Simulation summary

[DFT (r2SCAN)] C10H8Br2I2Sb2Pt (P-1) (remark: doubtful: it includes the strain energy of another functional's geometry): formation energy = 0.1 eV/atom
[hybrid DFT (HSE06)] Ni3AuSn2 (P6/mmm), P6/mmm order with 33% unlike pairs (remark: doubtful: it includes the strain energy of another functional's geometry): formation energy = -0.1 eV/atom